DFT results

formula & case & functional & remark & harmonic Gibbs free energy of adsorption at 10 Pa and 200 °C [eV] & harmonic Gibbs free energy of adsorption at 10 Pa and 300 °C [eV] & harmonic Gibbs free energy of adsorption at 10 Pa and 400 °C [eV] \\
\hline
BHBr2 adsorbed on the Mo (111) facet & - & r2SCAN+rVV10//rev-vdW-DF2 & the same calculation in rev-vdW-DF2 missed its lab check on binding energies & -1.95 & -1.70 & -1.44 \\
MeCpH adsorbed on Ru(0001) & MeCpH: 1-methylcyclopentadiene & r2SCAN+rVV10//rev-vdW-DF2 & the same calculation in rev-vdW-DF2 missed its lab check on binding energies & -1.40 & -1.11 & -0.82 \\
SiCl2 bound to the silicon-terminated (10-11) face of hexagonal-phase MoSi2 & - & rev-vdW-DF2 & this method missed its lab check on binding energies; some starts fell apart, so it may be short-lived & -1.07 & -0.81 & -0.55 \\
CH3C(O)NCH2 adsorbed on the Cu (111) facet & - & r2SCAN+rVV10//rev-vdW-DF2 & the same calculation in rev-vdW-DF2 missed its lab check on binding energies & -0.36 & -0.07 & 0.22 \\
CH2CO adsorbed on Rh(111) & - & optB88-vdW//rev-vdW-DF2 & the same calculation in rev-vdW-DF2 missed its lab check on binding energies & -0.36 & -0.09 & 0.18 \\
CH3CH2CH3 adsorbed on NiSi(111) exposing both Ni and Si atoms & - & r2SCAN+rVV10//rev-vdW-DF2 & the same calculation in rev-vdW-DF2 missed its lab check on binding energies & 0.71 & 0.92 & 1.12 \\
H2 surface species on C54-TiSi2(131) with Si and Ti in the outermost layer (axis lengths a < b < c) & - & r2SCAN+rVV10//rev-vdW-DF2 & the same calculation in rev-vdW-DF2 missed its lab check on binding energies & 0.49 & 0.66 & 0.84 \\
IrI3 adsorbed on the Ir (111) facet & - & r2SCAN+rVV10//rev-vdW-DF2 & the same calculation in rev-vdW-DF2 missed its lab check on binding energies & -5.13 & -4.83 & -4.53 \\